* InLa2Ge (Amm2), neutral La-site vacancy (next to 4 Ge and 3 In), 28-site supercell, all Δμ = 0 relative to the elemental phases: PET-OMAD-S (machine-learned potential) defect formation energy 2.30 eV
* Pb7S2Se3Te2 (P-1), neutral interstitial Li, 28-site supercell, all Δμ = 0 relative to the elemental phases: PBEsol defect formation energy -0.49 eV
* Pd4ZrHf2Si4 (C2/m), neutral Pd self-interstitial, 33-site supercell, all Δμ = 0 relative to the elemental phases: MACE-MPA-0 (machine-learned potential) defect formation energy 2.13 eV
* In2Ti4Hf2C (I4/mmm), neutral Ti-on-Hf antisite defect, 36-site supercell, all Δμ = 0 relative to the elemental phases: HSE06 (remark: doubtful: it includes the strain energy of another functional's geometry) defect formation energy 0.06 eV
* SiSbSe3, neutral Se-site vacancy in a sheet, 30-site supercell, all Δμ = 0 relative to the elemental phases: r²SCAN+SOC (remark: doubtful: it includes the strain energy of another functional's geometry) defect formation energy 1.96 eV
* Pt2Ir2La2P3 (I-4m2), neutral La-site vacancy, 36-site supercell, all Δμ = 0 relative to the elemental phases: HSE06 (remark: doubtful: it includes the strain energy of another functional's geometry) defect formation energy 4.82 eV
* W2CoPt4Cu (P4/mmm), neutral Pt-on-W antisite (next to 4 Cu and 8 Pt), 32-atom cell, from the pure elements: PBEsol defect formation energy -2.02 eV
* Nb5B2As (Fmmm), neutral Nb vacancy (3-fold site), 32-atom cell, from the pure elements: LDA (remark: doubtful: it includes the strain energy of another functional's geometry) defect formation energy 4.22 eV